DFT results

| crystal | space group | system | theory | result |
|---|---|---|---|---|
| ordered K0.5Na0.5CdSb(11-20) surface | #164 | 7.2 Å thick film | DFT (r2SCAN) | CBM depth below vacuum 3.65 eV |
| IrSnS4 | C2/m | sheet, 1 layer | r2SCAN+D3(BJ) | enthalpy of formation -0.41 eV/atom |